At the DFT (LDA) level, Bi1 S3 Sc4 (space group Pmmm, orthorhombic) shows a density of states within about 0.4 eV of the Fermi level of 0.548 states/eV per atom.

According to HSE06+D3(BJ), As2 C1 V2 (space group R-3m, rhombohedral) has a computed band gap of 0.00 eV.

According to DFT (r2SCAN), the (11-20) surface of Ca2 Mg1 O3 (space group P-3m1, trigonal) (t<sub>film</sub> = 8.1 Å) has a surface energy of 1.66 J/m2.

At the DFT-PBEsol level, MnHgC4N4S4 (space group I-4) shows a computed widest gap near the Fermi level of 1.622 eV and a computed gap between filled and empty levels of 1.622 eV.

At the r2SCAN+D3(BJ) level, a two-dimensional crystal of B1 Nb1 Se1 (space group R-3m, rhombohedral) (2 layers thick) shows a cleavage energy of 0.48 J/m2.

At the AM05 level, the (100) surface of Ni5 Pd2 Pt2 (space group C2/m, monoclinic) (t<sub>film</sub> = 10.4 Å) shows a magnetic moment of 0.56 μB/atom.

According to DFT-PBEsol, a Mn<sub>Zn</sub> center in LiNbO3-type zinc metatitanate (space group R3c, rhombohedral) (Mn doping level: 25%) has a net spin moment of the cell of 5.001 μB and a largest spin moment on one atom of 4.248 μB.

At the DFT (r2SCAN) level, the (100) surface of Nb1 Ta1 Ti1 (space group I4mm, tetragonal) (t<sub>film</sub> = 6.5 Å) (remark: doubtful: the cells may differ in a second way, such as a distortion that only some of them made, so their differences needn't come from the stated change) shows a density of states within about 0.2 eV of the Fermi level of 1.132 states/eV per atom.

According to SOGGA11, Ga substituting for In (site 7 of 8) in In8Te3Se3S2 (space group Pm) (1 in 16) (remark: doubtful: it includes the strain energy of another functional's geometry) has a substitution energy of 0.13 eV.

At the DFT (r2SCAN) level, a neutral V<sub>Bi</sub> center in Au1 Bi2 Pd3 Sb6 (space group R-3, rhombohedral) (relative to the pure elements, supercell of 48 atoms) shows a formation energy of 1.17 eV.

At the N12 level, the (100) surface of Co1 Cu1 Pt1 (space group I4mm, tetragonal) (t<sub>film</sub> = 10.6 Å) shows a density of states within about 0.2 eV of the Fermi level of 1.170 states/eV per atom, a spin polarisation near the Fermi level of -68.68 % and a largest spin moment on one atom of 1.780 μB.

At the MACE-MPA-0 (machine-learned potential) level, Ag2 Pt3 (space group I4/mmm, tetragonal) shows a formation energy of 0.00 eV/atom.

At the HISS+SOC level, the (010) surface of silver(I) selenide (space group Pnma, orthorhombic) (t<sub>film</sub> = 9.6 Å) shows a computed band gap of 1.82 eV. Experiment gives bulk Ag2Se (orthorhombic, P212121) a band gap of 0.15 eV.

At the SevenNet-l3i5 (machine-learned potential) level, the (010) surface of Ge1 Pd5 Pt1 Si2 (space group Amm2, orthorhombic) (t<sub>film</sub> = 22.3 Å) shows a surface energy of 1.22 J/m2.

At the DFT-PBEsol level, a sheet of SbSeO (space group C2) (1 layer) shows an electron affinity of 3.49 eV.

According to BEEF-vdW, Hf2NbSe3Te3 (space group P1) has a computed band gap of 0.00 eV.

According to PBEsol+DMFT, a slab model of the (10-10) surface of triiron aluminide (~9 Å thick ({10-10} of the parent hexagonal lattice), outermost Fe replaced by Mn) has a computed band gap of 0.00 eV.

According to AM05, Bi1 Cu1 Rb5 Sb1 (space group R3m, rhombohedral) has a volume of 40.8 Å³/atom.

According to DFT-PBEsol, Co1 Ge1 Zr2 (space group P2<sub>1</sub>/m, monoclinic) (remark: without LO-TO splitting) has a highest zone-center phonon of 242 cm-1.

At the DFT (r2SCAN) level, Ca3Ir2Si4 (space group C2/m) shows a density of states within about 0.4 eV of the Fermi level of 0.389 states/eV per atom.

At the hybrid DFT (HSE06) level, a Ge<sub>Si</sub> center in iron monosilicide (space group Pm-3m, cubic) (1/16 substitution) shows a substitution energy of 1.48 eV.

According to DFT (r2SCAN), the (100) surface of Al1 Au1 Ca1 (space group P4/nmm, tetragonal) (t<sub>film</sub> = 6.4 Å) has a computed band gap of 0.00 eV.

According to r2SCAN+D4, I substituting for S in a sheet of GaSF (1 in 12) (remark: doubtful) has a work function of 3.01 eV.

At the hybrid DFT (HSE06) level, the (010) surface of Co4PdNi (space group Amm2) (3.8 Å film) (remark: doubtful: the run may have ended in a false, metastable or unconverged electronic or spin state) shows a magnetic moment of 1.56 μB/atom.